DFT results

Calculations on monoclinic Li3PaI7 (space group #8) with r2SCAN+rVV10 shifted to the HSE06 gap yield a zero-frequency electronic refractive index of 1.83, an electronic dielectric constant of 3.36, a n at 589 nm of 1.88, a long-wavelength refractive-index anisotropy of 0.036, a birefringence at 589 nm of 0.039 and an Abbe number of 28.